Computed values

- TiIrAu in Cmcm: DFT (r2SCAN) average QTAIM atomic volume of Ti 9.3 Å^3, average QTAIM atomic volume of Ir 19.7 Å^3, average QTAIM atomic volume of Au 18.3 Å^3
- FeCuSb6 in C2/m, no. 12: DFT (r2SCAN) average QTAIM atomic volume of Fe 13.5 Å^3, average QTAIM atomic volume of Cu 14.9 Å^3, average QTAIM atomic volume of Sb 27.8 Å^3
- HfTa3Mn8 in P3m1, no. 156: DFT (r2SCAN) average QTAIM atomic volume of Hf 14.1 Å^3, average QTAIM atomic volume of Ta 16.9 Å^3, average QTAIM atomic volume of Mn 13.7 Å^3
- Cr2Pd6Cu in Fmmm, no. 69: DFT (r2SCAN) average QTAIM atomic volume of Cr 10.5 Å^3, average QTAIM atomic volume of Pd 16.1 Å^3, average QTAIM atomic volume of Cu 11.5 Å^3
- Fr2NaGaCl6 in Fm-3m, no. 225: r2SCAN+rVV10 average QTAIM atomic volume of Fr 38.8 Å^3, average QTAIM atomic volume of Na 9.2 Å^3, average QTAIM atomic volume of Ga 9.1 Å^3, average QTAIM atomic volume of Cl 30.0 Å^3
- zinc-blende cadmium oxide: DFT (r2SCAN) average QTAIM atomic volume of Cd 17.7 Å^3, average QTAIM atomic volume of O 14.9 Å^3
- Hf6NbBi2 in P-62m, no. 189: DFT (r2SCAN) average QTAIM atomic volume of Hf 19.0 Å^3, average QTAIM atomic volume of Nb 25.3 Å^3, average QTAIM atomic volume of Bi 32.0 Å^3
- AgBiSbS4 in Imma, no. 74: r2SCAN+rVV10 average QTAIM atomic volume of Ag 22.8 Å^3, average QTAIM atomic volume of Bi 21.7 Å^3, average QTAIM atomic volume of Sb 18.1 Å^3, average QTAIM atomic volume of S 27.5 Å^3
- MgV4O10 in P-1: r2SCAN+U average QTAIM atomic volume of Mg 4.6 Å^3, average QTAIM atomic volume of V 7.3 Å^3, average QTAIM atomic volume of O 14.8 Å^3
- LaGdO2Br2 in P4mm, no. 99: r2SCAN+rVV10 average QTAIM atomic volume of La 18.9 Å^3, average QTAIM atomic volume of Gd 15.9 Å^3, average QTAIM atomic volume of O 12.6 Å^3, average QTAIM atomic volume of Br 31.8 Å^3
- CsCuPS4 in I4/mcm, no. 140: r2SCAN+rVV10 average QTAIM atomic volume of Cs 37.6 Å^3, average QTAIM atomic volume of Cu 16.1 Å^3, average QTAIM atomic volume of P 10.5 Å^3, average QTAIM atomic volume of S 32.9 Å^3
- InAlS3 in Cmc21, no. 36: r2SCAN+rVV10 average QTAIM atomic volume of In 17.6 Å^3, average QTAIM atomic volume of Al 5.1 Å^3, average QTAIM atomic volume of S 27.3 Å^3
- Y5Sc3Se8 in R-3m: DFT (r2SCAN) average QTAIM atomic volume of Y 15.9 Å^3, average QTAIM atomic volume of Sc 12.0 Å^3, average QTAIM atomic volume of Se 30.7 Å^3
- Li4BiNiO6 in C2, no. 5: r2SCAN+U average QTAIM atomic volume of Li 3.0 Å^3, average QTAIM atomic volume of Bi 12.1 Å^3, average QTAIM atomic volume of Ni 7.5 Å^3, average QTAIM atomic volume of O 13.7 Å^3
- Sc2NbFe9 in R-3m: DFT (r2SCAN) average QTAIM atomic volume of Sc 10.8 Å^3, average QTAIM atomic volume of Nb 16.6 Å^3, average QTAIM atomic volume of Fe 14.2 Å^3
- V2CrFe in Fm-3m, no. 225: DFT (r2SCAN) average QTAIM atomic volume of V 11.1 Å^3, average QTAIM atomic volume of Cr 13.7 Å^3, average QTAIM atomic volume of Fe 15.0 Å^3
- KTiS2 in R3m, no. 160: DFT (r2SCAN) average QTAIM atomic volume of K 19.8 Å^3, average QTAIM atomic volume of Ti 9.9 Å^3, average QTAIM atomic volume of S 27.2 Å^3
- Ti2MnIr2CuAl2 in P-4m2, no. 115: DFT (r2SCAN) average QTAIM atomic volume of Ti 8.9 Å^3, average QTAIM atomic volume of Mn 13.8 Å^3, average QTAIM atomic volume of Ir 25.8 Å^3, average QTAIM atomic volume of Cu 14.0 Å^3, average QTAIM atomic volume of Al 5.7 Å^3
- Ir3Se8 in R-3, no. 148: DFT (r2SCAN) average QTAIM atomic volume of Ir 17.5 Å^3, average QTAIM atomic volume of Se 20.7 Å^3
- FePd6Pt3 in P21/m, no. 11: DFT (r2SCAN) average QTAIM atomic volume of Fe 10.4 Å^3, average QTAIM atomic volume of Pd 14.7 Å^3, average QTAIM atomic volume of Pt 16.6 Å^3
- Y3Ag2Zn in P4/mmm: DFT (r2SCAN) average QTAIM atomic volume of Y 17.4 Å^3, average QTAIM atomic volume of Ag 30.3 Å^3, average QTAIM atomic volume of Zn 27.6 Å^3
- C22H20N6O10Zn in P-1: r2SCAN+rVV10 average QTAIM atomic volume of Zn 9.1 Å^3, average QTAIM atomic volume of C 8.9 Å^3, average QTAIM atomic volume of O 16.8 Å^3, average QTAIM atomic volume of N 13.7 Å^3, average QTAIM atomic volume of H 4.4 Å^3
- Ba2CrF6 in Cmce: r2SCAN+U average QTAIM atomic volume of Ba 23.4 Å^3, average QTAIM atomic volume of Cr 10.4 Å^3, average QTAIM atomic volume of F 14.0 Å^3
- Pt2MnIn in Pmmn, no. 59: DFT (r2SCAN) average QTAIM atomic volume of Pt 20.1 Å^3, average QTAIM atomic volume of Mn 10.7 Å^3, average QTAIM atomic volume of In 14.2 Å^3